Calculated properties

| Crystal | Space group | Theory | Remark | Result |
|---|---|---|---|---|
| NaClF2 | R-3m, #166 | r2SCAN shifted to the HSE06 gap | - | n(0) 1.56; electronic part of the relative permittivity (εel) 2.43; 589 nm refractive index 1.58; optical birefringence (λ → ∞) 0.491; birefringence at a wavelength of 589 nm 0.528; Abbe number (νd) 38 |
| RhP3O9 | P-1, #2 | r2SCAN | - | second-order elastic constant C45 1.0 GPa; second-order elastic constant C46 -2.1 GPa; second-order elastic constant C56 -8.6 GPa |
| Mo2Fe3Ge | R-3m | r2SCAN | metallic, and in good metals electrons carry most of the heat | B/G ratio 1.85; longitudinal sound velocity 6.25 km/s; sound velocity vT (shear mode) 3.50 km/s; Debye-averaged speed of sound 3.90 km/s; θD 491 K; amorphous limit of the lattice thermal conductivity 1.3 W/mK |
| CsPtWO6 | Imma, #74 | HSE06 | - | theoretical Eg 0.1 eV |
| NaUVO6 | P2_1/c, #14 | r2SCAN + SOC | - | VB spin splitting 0.00 meV; valence-band linear Rashba/Dresselhaus spin-splitting coefficient 0.00 eV Å; spin-splitting energy ΔE (CB) 0.00 meV; spin-splitting coefficient αCB 0.00 eV Å |
| RhSbTe | P213 | r2SCAN | - | principal EFG component Vzz at the Rh site -5.10 ×10²¹ V/m²; EFG asymmetry parameter η at the Rh site 0.00; principal EFG component Vzz at the Sb site 30.1 ×10²¹ V/m²; EFG asymmetry parameter η at the Sb site 0.00; unsigned quadrupole coupling constant (QCC) of Sb 395 MHz; highest Sb NQR frequency 118 MHz |
| La3As2P | Immm, #71 | r2SCAN+rVV10 | - | second-order elastic constant C11 131 GPa; second-order elastic constant C12 25.9 GPa; second-order elastic constant C13 63.7 GPa; second-order elastic constant C22 170 GPa; second-order elastic constant C23 25.9 GPa; second-order elastic constant C33 132 GPa |
| SrPtCu2 | R3m, #160 | r2SCAN | - | E_form -0.4 eV/atom |
| La2Rh4Bi3 | Cmce | r2SCAN | - | theoretical Eg 0.0 eV |
| Ca2Au2Bi | Cmmm | r2SCAN+rVV10 | - | DOS at EF 0.24 per eV per atom |
| DyAsO | Imm2, #44 | r2SCAN | - | E_form -2.6 eV/atom |
| YBi3Cr4O12 | Pm, #6 | r2SCAN+U | - | energy offset ΔE to the next same-spin valence band 0.17 eV |
| Sr2Au7Ga12 | P-3, #147 | r2SCAN | - | number of electrons in occupied 5d states per Au atom 9.5; occupied Au 5d band center relative to the Fermi level -5.41 eV; number of electrons in occupied 4s states per Ga atom 1.3; occupied Ga 4s band center relative to the Fermi level -6.12 eV; number of electrons in occupied 4p states per Ga atom 2.2; occupied Ga 4p band center relative to the Fermi level -3.77 eV |
| AgBiCdF6 | P-6 | r2SCAN | - | theoretical lowest direct bandgap including spin-orbit interaction 3.26 eV |
| Ta12MoO33 | C2, #5 | HSE06 | - | theoretical smallest direct gap 4.11 eV; theoretical energy gap including spin-orbit interaction 3.72 eV; theoretical lowest direct bandgap including spin-orbit interaction 4.10 eV |
| Ti3WMn2 | P4/mmm, #123 | r2SCAN + SOC | - | anisotropy constant K 2.23 MJ/m³; magnetic anisotropy ΔE 0.65 meV per magnetic atom |